Task: estimate the GFN1-xTB (tight binding) result for In<sub>6</sub>AsP<sub>5</sub> (space group P31m, no. 157).
Answer: bulk modulus 65 GPa

Q: What does PBEsol give for the v<sub>C</sub> (q = 0) defect in MgK<sub>2</sub>C<sub>2</sub>O<sub>6</sub> (space group R-3m, no. 166) (44-atom host supercell)?
A: The net spin magnetic moment per cell is 4 μ_B and the maximum site-projected spin moment is 1.159 μ_B.

Task: estimate the HSE12 result for the (10-10) surface of TaNbN2 (space group P-62m) (10.3 Å film).
Answer: density of states N(E) averaged over approximately E<sub>F</sub> ± 0.2 eV 0.197 states/eV per atom

Task: estimate the PBEsol result for Y<sub>8</sub>SbB<sub>18</sub> (space group C2/m, no. 12) (dopants on nearby sites) (remark: doubtful).
Answer: pair interaction energy (negative = attractive) 0.097 eV

Task: estimate the PET-OMat-S (machine-learned potential) result for the (101) surface of Zr4VN4 (space group I4/m) (7.6 Å film).
Answer: E<sub>surf</sub> 1.77 J/m^2

Task: estimate the PBEsol result for Sr4Ag4Te3SBr4 (space group I4mm).
Answer: directional harmonic mean hole mass ⟨1/m<sub>h</sub>*⟩⁻¹ 0.536 m_e

Q: What does BEEF-vdW give for the Co<sub>Pt</sub> defect in intermetallic ZrPtIn (space group F-43m, no. 216) (sublattice concentration 1/8) (remark: doubtful: the average over energy may be far from the value at the Fermi level itself, and can even change the other way)?
A: The density of states N(E) averaged over approximately E<sub>F</sub> ± 0.4 eV is 1.235 states/eV per atom.

Q: What does r2SCAN give for an intermetallic Ti<sub>3</sub>WNi<sub>2</sub>(101) slab (space group P4/mmm, no. 123) (11.7-Å-thick slab)?
A: The E<sub>surf</sub> is 2.65 J/m^2.

Q: What does PBEsol give for an intermetallic Nb<sub>3</sub>WMo<sub>8</sub>(001) slab (space group Immm, no. 71) (14.2-Å-thick slab)?
A: The work function φ is 4.18 eV.

Task: estimate the r2SCAN result for the Pt<sub>In</sub> (q = 0) defect (next to 12 Pt) in intermetallic Pt<sub>11</sub>In<sub>5</sub> (space group P2/m, no. 10) (32-atom host supercell).
Answer: mean radial shift ⟨Δr⟩ of the defect's first neighbours (negative if inward) -0.024 Å and displacement d<sub>max</sub> of the most displaced host atom 0.043 Å

Task: estimate the HSE06 result for Ga6AsP5 (space group R3).
Answer: median photon energy of the optical transitions 5.186 eV

Task: estimate the HISS result for TaOI<sub>2</sub> (space group C2/m, no. 12) (remark: doubtful).
Answer: directional harmonic mean hole mass ⟨1/m<sub>h</sub>*⟩⁻¹ 1.228 m_e

Q: What does HISS give for ilmenite-type zinc metasilicate (space group R-3, no. 148)?
A: The computed smallest direct gap is 7.364 eV.

Q: What does r2SCAN+rVV10 give for the v<sub>F</sub> (q = 0) defect in α-PbO2-type manganese(II) fluoride (24-atom host supercell)?
A: The net spin magnetic moment per cell is 1 μ_B and the maximum site-projected spin moment is 4.470 μ_B.

Q: What does HSE12s give for intermetallic FePd<sub>8</sub>CuNi (space group Cm, no. 8) (remark: doubtful: the cells may be in different spin or electronic states, so their differences needn't come from the stated change)?
A: The density of states N(E) averaged over approximately E<sub>F</sub> ± 0.4 eV is 0.353 states/eV per atom, the DOS spin polarization near E<sub>F</sub> is -46.78 % and the maximum site-projected spin moment is 3.732 μ_B.

Task: estimate the r2SCAN result for CdAcPO (space group P4/nmm, no. 129).
Answer: directional harmonic mean hole mass ⟨1/m<sub>h</sub>*⟩⁻¹ 0.384 m_e

Task: estimate the r2SCAN-L result for the La<sub>Pt</sub> (q = 0) defect (4-fold site) in La<sub>2</sub>IrPt<sub>3</sub>Si<sub>4</sub> (lanthanum iridium platinum silicide) (space group P-4m2, no. 115) (supercell size: 40 atoms, reference: pure elements) (remark: doubtful: it includes the strain energy of another functional's geometry).
Answer: ΔE<sub>f</sub> 3.44 eV

Q: What does HSE06 give for the C<sub>S</sub> (q = 0) defect in SnNb<sub>4</sub>C<sub>2</sub>S (space group P-6m2, no. 187) (supercell size: 32 atoms, reference: pure elements) (remark: doubtful: it includes the strain energy of another functional's geometry)?
A: The ΔE<sub>f</sub> is 2.10 eV.

Task: estimate the r2SCAN+SOC result for the Nb<sub>Pd</sub> (q = 0) defect in intermetallic Ta<sub>2</sub>Nb<sub>5</sub>Pd (space group I4/mmm, no. 139) (32-atom host supercell).
Answer: density of states N(E) averaged over approximately E<sub>F</sub> ± 0.4 eV 1.050 states/eV per atom

Task: estimate the HSE06 result for Sr2Ca6Ir (space group Fm-3m) (remark: doubtful).
Answer: density of states N(E) averaged over approximately E<sub>F</sub> ± 0.2 eV 0.598 states/eV per atom

Task: estimate the MS1 result for the v<sub>Ge</sub> (q = 0) defect in alpha-cristobalite germania (24-site supercell, μ_O at the O-rich limit).
Answer: ΔE<sub>f</sub> 6.32 eV

Task: estimate the HSE06 result for Ga<sub>8</sub>S<sub>8</sub>TeSe<sub>3</sub> (space group Pmm2, no. 25).
Answer: ρ 3.846 g cm⁻³, mean nearest-neighbour (NN) spacing 2.315 Å, unit cell dimension a 6.926 Å, unit-cell edge length b 7.015 Å, length of lattice vector c 10.47 Å and average distance from Te to its 2 nearest neighbors 2.543 Å

Q: What does r2SCAN give for an intermetallic ZrRh<sub>2</sub>(100) slab (space group Pnma, no. 62) (11.1-Å-thick slab)?
A: The work function φ is 3.83 eV.

Task: estimate the mBEEF result for ε-InAu<sub>3</sub>.
Answer: density of states N(E) averaged over approximately E<sub>F</sub> ± 0.4 eV 0.315 states/eV per atom

Task: estimate the PBEsol result for intermetallic Ru<sub>2</sub>Ir<sub>3</sub>Zn (space group P4/mmm, no. 123).
Answer: lowest ω<sub>opt</sub>(Γ) (< 0 if imaginary) 76.60 cm⁻¹

Q: What does r2SCAN+rVV10 give for the Cr<sub>In</sub> defect (site 1 of 2) in In<sub>3</sub>Te<sub>4</sub> (indium telluride) (space group R-3m, no. 166) (sublattice concentration 1/12)?
A: The density of states N(E) averaged over approximately E<sub>F</sub> ± 0.4 eV is 0.258 states/eV per atom, the DOS spin polarization near E<sub>F</sub> is 14.93 %, the net spin magnetic moment per cell is 4.101 μ_B and the maximum site-projected spin moment is 3.724 μ_B.

Task: estimate the vdW-DF2 result for the Cl<sub>S</sub> defect (site 1 of 2) in CdCu<sub>2</sub>GeS<sub>3</sub>Te (space group Cm, no. 8) (sublattice concentration 1/12).
Answer: computed largest gap near E<sub>F</sub> 0.383 eV and computed electronic gap between occupied and empty levels 0.000 eV

Task: estimate the r2SCAN+D3(BJ) result for AlGa<sub>3</sub>NAs<sub>3</sub> (space group Pmm2, no. 25).
Answer: computed largest gap near E<sub>F</sub> 0.329 eV and computed electronic gap between occupied and empty levels 0.329 eV

Q: What does BEEF-vdW give for the Ga<sub>Al</sub> defect in Al<sub>2</sub>La<sub>6</sub>NO (space group Fm-3m, no. 225) (sublattice concentration 1/8)?
A: The density of states N(E) averaged over approximately E<sub>F</sub> ± 0.4 eV is 0.644 states/eV per atom.

Q: What does HSE06 give for the (110) facet of ScCrO<sub>4</sub> (scandium chromium oxide) (space group I4<sub>1</sub>/amd, no. 141) (9.5-Å-thick slab) (remark: doubtful: it includes the strain energy of another functional's geometry)?
A: The E<sub>surf</sub> is 0.68 J/m^2.

Q: What does MACE-MPA-0 (machine-learned potential) give for intermetallic MoCo<sub>5</sub> (space group P-62m, no. 189) (remark: without LO-TO splitting)?
A: The highest phonon wavenumber at q = 0 (without LO–TO splitting) is 228 cm⁻¹.

Q: What does r2SCAN give for a (11-20) thin film of Mg<sub>2</sub>YAs<sub>2</sub> (magnesium yttrium arsenide) (thickness t ≈ 11 Å (ordered-cell indices), In substitution at the outermost Mg sites)?
A: The density of states N(E) averaged over approximately E<sub>F</sub> ± 0.2 eV is 0.313 states/eV per atom.